Calculated properties

r2SCAN+rVV10//rev-vdW-DF2 run on BH₂OH* → BH₂* + OH* on Mo(321) (remark: not checked against measurements) finished: ΔE_rxn (species adsorbed separately) = -1.18 eV